Computed values

- CoZn3Te4 (#111): PET-OMat-S (machine-learned potential) modulus of rigidity (Hill average) 20.61 GPa, VRH-averaged elastic modulus E 53.57 GPa, maximum phonon frequency at Γ (simulation cell) 203.5 cm^-1, Voigt-Reuss-Hill Poisson ratio ν_VRH 0.300, polycrystalline longitudinal sound velocity 3.615 km s⁻¹, transverse sound velocity v_t of the polycrystalline aggregate 1.934 km s⁻¹
- VMnF6 (#148): DFT (PBEsol) (remark: not the ground state) bulk modulus B 13 GPa